DFT results

PbS5Sn4 [I4/mmm, #139] ([001] axis strained uniaxially by +1%) was studied in MACE-MPA-0 (machine-learned potential), where its E_strain equals 0.811 meV per atom and its tension-positive uniaxial stress equals 1.009 GPa.